First-principles data

Crystal	Space group	Method	Result	measured
ZnGa2SiN4	Pmn21	r2SCAN, averaged at 300 K	mean hole mass 1.41 mₑ	-
KLiCd3O4	Cm	a calculation of effective masses (r2SCAN on HSE06's structure, without spin-orbit coupling)	mean hole mass 3.04 mₑ; density-of-states mass of the electrons 0.28 mₑ; electron mass in the lightest direction 0.27 mₑ; electron mass in the heaviest direction 0.31 mₑ; electrons' distance to the next band at their edge 3.91 eV; density-of-states mass of the holes 4.02 mₑ	-
RbSnSb	P63mc	r2SCAN, averaged at 300 K	mean hole mass 0.33 mₑ	-
SnOBr2	Immm	r2SCAN+rVV10, averaged at 300 K	mean hole mass 2.047 mₑ	-
Ga2GeTe	Pmc21	r2SCAN+rVV10, averaged at 300 K	mean hole mass 0.71 mₑ	-
SrBi2Sb2O9	I4/mmm	r2SCAN, averaged at 300 K	mean hole mass 1.96 mₑ	-
Cu2IBr	Pnma	r2SCAN+D4, averaged at 300 K	mean hole mass 2.09 mₑ	-
TeO2	P21/c	r2SCAN, averaged at 300 K	mean hole mass 1.25 mₑ	-
YP12I3	P-1	r2SCAN+rVV10, averaged at 300 K	mean hole mass 0.41 mₑ	-
Sr2LuIn3O8	Pmn21	r2SCAN, averaged at 300 K	mean hole mass 5.14 mₑ	-
NaBeP	P63/mmc	a calculation of effective masses (r2SCAN on HSE06's structure, without spin-orbit coupling)	mean hole mass 0.58 mₑ; density-of-states mass of the electrons 2.50 mₑ; electron mass in the lightest direction 0.53 mₑ; electron mass in the heaviest direction 0.89 mₑ; electrons' distance to the next band at their edge 0.93 eV; density-of-states mass of the holes 1.68 mₑ	-
Ga2SiO5	Pnma	r2SCAN, averaged at 300 K	mean hole mass 4.03 mₑ	-
t-zirconium dioxide	-	r2SCAN, averaged at 300 K	mean hole mass 1.83 mₑ	-
Al2Ge2O7	C2/m	a calculation of effective masses (r2SCAN on HSE06's structure, without spin-orbit coupling)	mean hole mass 2.75 mₑ; density-of-states mass of the electrons 0.37 mₑ; electron mass in the lightest direction 0.33 mₑ; electron mass in the heaviest direction 0.40 mₑ; electrons' distance to the next band at their edge 3.84 eV; density-of-states mass of the holes 5.82 mₑ	-
copper tungsten selenide	I-42m	r2SCAN+rVV10, averaged at 300 K	mean hole mass 1.04 mₑ	-
Mn3SeS2	Imm2	r2SCAN+rVV10, averaged at 300 K	mean hole mass 1.55 mₑ	-
Tl2MgHfS4	I-42m	r2SCAN+rVV10, averaged at 300 K	mean hole mass 0.73 mₑ	-
In3VSe4	I-43m	r2SCAN, averaged at 300 K	mean hole mass 2.017 mₑ	-
CrSI	P42/mmc	r2SCAN, averaged at 300 K	mean hole mass 1.25 mₑ	-
zinc indium telluride	I-4	r2SCAN+rVV10, averaged at 300 K	mean hole mass 0.50 mₑ	-
CuGe2P3	Cc	a calculation of effective masses (r2SCAN on HSE06's structure, without spin-orbit coupling)	mean hole mass 0.26 mₑ; density-of-states mass of the electrons 0.33 mₑ; electron mass in the lightest direction 0.14 mₑ; electron mass in the heaviest direction 0.27 mₑ; electrons' distance to the next band at their edge 0.63 eV; density-of-states mass of the holes 0.53 mₑ	CuGe2P3 (F-43m): hole mass = 0.56 m_e (optical effective mass, p-type, Hall and infrared reflectivity)
α-bismuth monobromide	C2/m	r2SCAN+rVV10, averaged at 300 K	mean hole mass 0.62 mₑ	-
hafnium trisulfide	P21/m	r2SCAN+rVV10, averaged at 300 K	mean hole mass 0.86 mₑ	-
NiMnIn2O6	P21/c	r2SCAN+U, averaged at 300 K	mean hole mass 1.62 mₑ	-